Computed values

PBE predicts that the (0001) face of titanium (space group P6/mmm) (7.5 Å film) (remark: doubtful: it includes the strain energy of another functional's geometry) has a surface energy γ of 2.51 J/m². Experiment gives Ti (phase not stated) a mean surface energy of 1.69 J/m² (solid-vapor, at the melting point).
EAM (force field) gives the (100) face of Ni2PtFe3 (space group Cmmm) (7.3 Å film) a surface energy γ of 2.11 J/m².